When Nb2VO6 in C2/m is calculated with PBEsol+DMFT, the computed bandgap is 2.2 eV. We ran HSE on V_Zn× (site 1 of 5) in trigonal Mg₂CdZn₅O₈ in P3m1, #156 (64-atom cell, from the pure elements) (remark: doubtful: it includes the strain energy of another functional's geometry) and found that its E_form is 6.7 eV.